* Cu on Ga's site with added H near the interface of amorphous Al2O3 on amorphous InGaZnO4, 1.9 Å into the amorphous InGaZnO4 from interface 1: HSE06 hybrid DFT (remark: one site in one model; a metastable level; the glass itself may hold the carrier; includes a wider rearrangement of the stack; its depth differs with its charge; this method missed its lab check) +2/+1 trap level above the valence band edge of amorphous InGaZnO4 0.86 eV
* gaseous MoCl5(NCMe), NCMe: acetonitrile: PBE0-D3(BJ) electric dipole moment 8.17 D, orbital energy of the HOMO -7.10 eV, calculated E_gap (HOMO-LUMO) 2.47 eV, ZPE 141.8 kJ mol⁻¹, S⦵(298 K) 494 J/(mol K), harmonic frequency of the strongest IR band 379 cm⁻¹
* CH3C(CH3)N adsorbed on NiSi(111) exposing both Ni and Si atoms: rev-vdW-DF2 minimum bond length from adsorbed-species carbon to surface silicon 2.02 angstrom, minimum bond length from adsorbed-species nitrogen to surface silicon 1.79 angstrom, internal C-C bond length of the adsorbate 1.53 angstrom, d(C–N) in the adsorbate 1.49 angstrom
* Ni(CH2CHCH) on the (111) surface of nickel: rev-vdW-DF2 net charge of the adsorbed species by Bader analysis -0.38 e, Δφ on adsorption at 0.85 nm² per adsorbate -0.96 eV, upper end of the adsorbate's harmonic vibrational spectrum 3015 cm⁻¹
* solid Mo(C8H11N)(CO)3 (C8H11N has SMILES CN(C)c1ccccc1), hypothetical P-1 molecular crystal with 4 formula units in the primitive cell, packing taken from the Cr analog: rev-vdW-DF2 average Mo–C bond length 2.265 angstrom, closest intermolecular O···H contact 2.30 angstrom, closest intermolecular C···H contact 2.64 angstrom, closest intermolecular O···C contact 2.99 angstrom, closest intermolecular Mo···C contact 4.29 angstrom
* loss of one H atom from adsorbed CH3CHCH2 to the surface, forming CH3CHCH* and H*, on Al-terminated Al3Ti(110): r²SCAN+rVV10//rev-vdW-DF2 (remark: the same calculation in rev-vdW-DF2 missed its lab check) reaction barrier measured from the adsorbed reactant 0.86 eV, transition-state energy referenced to the vapor-phase reactant 0.43 eV
* aqueous conversion of [Ru(C5H10NO2S)(H2O)3]²⁺ (octahedral, doublet, ligand bound by 1 amine N, 1 carboxyl O and 1 thioether S) to [Ru(C5H11NO2S)(OH)(H2O)3]²⁺ (octahedral, doublet, ligand bound by 1 amine N and 1 thioether S, protonated at carboxyl O), balanced by liquid water; ligand, in any protonation state: L-methioninate: ωB97M-V/SMD//B3LYP-D4 with no outer waters (remark: not checked against measurements) change in standard Gibbs free energy at 25 °C 30.4 kJ mol⁻¹
* EtOH adsorbed on hydroxylated bixbyite Y2O3(111), with 3.1 bridging OH per nm², coverage 0.52 per nm², intact: r²SCAN+rVV10 (remark: at best metastable, as a reacted form is lower in r2SCAN+rVV10; a bond of the surface opens) net charge of the adsorbed species by Bader partitioning -0.06 e, change in vacuum level on adsorption -0.05 eV
* HfO2/nitrided SiO2 on Si(001), Si atom (bonded to 3 O at 1.61 to 1.63 Å and 1 N at 1.67 Å; 2.2 Å into the amorphous SiO2 from the Si/SiO2 interface at the channel's upper face) in a stack: HSE06 hybrid DFT (remark: one small model of the interface) net charge on Si from ground-state IAO population analysis 1.72 e
* gas-phase reaction PH2(OiPr) → PH + iPrOH: ωB97M(2)//PBE0-D3(BJ) (remark: not checked against measurements) ΔrH(298 K) 221.6 kJ mol⁻¹
* non-crystalline TiO2, reaction Ti-O + HF → Ti-F + H-O of one molecule with one Ti-O bond, lowest-lying among such bonds considered: r²SCAN+rVV10 (remark: this method missed its lab check on reaction energies; a learned potential made the glass; the search is unsure in glasses with a metal; the attacked bond doesn't fully break) energy change on reaction, starting from the free gas and the gas-free glass (negative when favoured) -1.33 eV
* Σ67 (776)[1-10] symmetric tilt grain boundary in bcc W: r2SCAN meta-GGA (remark: this method missed its lab check) grain boundary energy 2.722 J m-2, areal excess volume 0.33 angstrom
* Mg1 O1, interstitial copper atom, chemical potentials referenced to the elemental phases: rev-vdW-DF2 with HSE06 band edges (remark: a lower state may be missing; not checked against measurements) formation energy (E_F = E_g/2) 6.95 eV, defect charge state q (E_F at midgap) 1 e
* Ge(100)-(2×1):H,OH (one of each per dimer, OH at the same end of every dimer in a row), band of the bend of GeH bonded to three Ge (2 modes per cell) at the reacting site before the step O-H* + MoO2Cl2 → O-MoO2Cl* + HCl, cell covering 1.3 square nanometres: GGA-PBEsol intensity-weighted centroid of the harmonic frequencies 519 cm⁻¹
* the gas-phase dissociative ionization e⁻ + PPhCl2 → PPhCl + Cl⁺ + 2 e⁻: B2GP-PLYP-D3(BJ)//ωB97X-D3(BJ) (remark: not checked against measurements) minimum energy thermochemically required for the reaction at 0 K 16.17 eV
* amorphous gallium zinc oxide with an atomic Ga:Zn ratio of 2:1, O atom (neighbours Ga at 1.84 Å (which has 4 O), Ga at 1.86 Å (3 O), Zn at 1.95 Å (4 O); 3.28 Å from the defect) at an O vacancy (charge +1; the missing O was bonded to 2 Ga and 1 Zn; nearest metals Ga at 1.9 Å, Zn at 2.0 Å, Ga at 2.2 Å, Ga at 3.2 Å and Ga at 3.5 Å): HSE06 on r²SCAN geometries (remark: a learned potential made the glass; this form is never the stable one in HSE06) s-like net spin within the atom's PAW radius 0.005 electrons, p-electron spin moment of the atom within its PAW sphere 0.041 electrons
* (101)-oriented α-cristobalite SiO2 with a single-silanol surface concentration of 4.9 × 10¹⁴ cm⁻², C atom (in C12H29HfO4; bonded to H, O and 2 C; C-O 1.43 Å, C-C 1.52 Å; one of 3 alike) of reacted Hf(OiPr)4 (turned into C12H29HfO4 (with H from the slab, on O)), surface coverage 0.61 nm⁻²: PBEsol ΔSCF on r²SCAN+rVV10 geometries (remark: not checked against measurements; other products may be lower) core-level C 1s binding-energy shift (relative to C bonded to H, O and 2 C in gaseous Hf(OiPr)4) -0.40 eV
* reaction HfCl2Br(g) + e⁻ → HfClBr⁻(g) + Cl(g): r²SCAN-D4//ωB97X-D3(BJ) (remark: not checked against measurements) minimum energy thermochemically required for the reaction at 0 K 4.14 eV
* Cl overlayer of adatoms on Si-terminated NbSi2(10-12), 1.53 nm² of surface per periodic cell: rev-vdW-DF2 work function at a coverage of 5.2 per nm² 5.10 eV, mean Bader partial charge summed over each adsorbate, at 5.2 adsorbates per square nanometer -0.70 e
* interstitial hydrogen in amorphous InGaZnO4 quenched at 3 K/ps, simulation cell of 168 atoms, sample ID 8: HISS (remark: a learned potential made the glass; the activation energy is too high, to judge by measurements) long-range migration barrier from the lowest-energy site, charge state +1 1.21 eV
* free-standing (11-20)-cut membrane of corundum-structured Al2O3 (R-3c) comprising 5 cationic layers, indexed with a = 4.8 Å, b = 4.8 Å, c = 13.0 Å, no adsorbates: one-shot HSE06 on r²SCAN+rVV10 orbitals and geometries (remark: not checked against measurements) surface energy σ (mean of both faces) 2.13 J m-2, energy relative to the bulk α (corundum, R-3c) phase 471.7 meV per cation
* P42/nmc tetragonal ZrO2:(Y,F), Y on 12.5% of cation sites, F on 6.25% of anion sites, unstressed, disorder represented by a single Zr28Y4O60F4 quasirandom cell: DFT-LDA (remark: the same calculation in r2SCAN+rVV10 missed its lab check) energy difference from the polar Pca2_1 phase, E − E(Pca2_1) -5.1 meV per formula unit
* the reaction MoCp(CO)2(NO)* → MoCp(CO)2* + NO* on Mo(110) precovered with 1.1 (Cp) per nm², 1.75 nm² cell: r²SCAN+rVV10//rev-vdW-DF2 (remark: the same calculation in rev-vdW-DF2 missed its lab check on clean surfaces' barriers; it may split as it lands; only an estimate, as no saddle converged) reaction barrier measured from the adsorbed reactant 0.57 eV
* the gas-phase dissociation SbEt⁺ → Sb + C2H5⁺: ωB97M-V//ωB97X-D3(BJ) (remark: not checked against measurements) dissociation energy at 0 K 2.18 eV